HSE06+D3 run on PS (#15), at 1 GPa (remark: without LO-TO splitting) finished: highest-frequency Γ mode without LO–TO splitting = 493 cm⁻¹
PBEsol run on ordered Na1.5Li0.5Se (#115) finished: stiffness matrix element C33 = 49.47 GPa, stiffness matrix element C44 = 10.61 GPa, ν_VRH = 0.289, speed of sound (longitudinal, polycrystalline) = 4.081 km s⁻¹, shear sound speed (polycrystalline) = 2.224 km s⁻¹, θD from the mean sound velocity = 256.0 K
r2SCAN run on MgCdZn2Se4 (#121) finished: volume per atom = 25.0 Å³ per atom
LAK run on ZrVNb2N4 (#25) (remark: doubtful: it includes the strain energy of another functional's geometry) finished: E_f = -1.19 eV/atom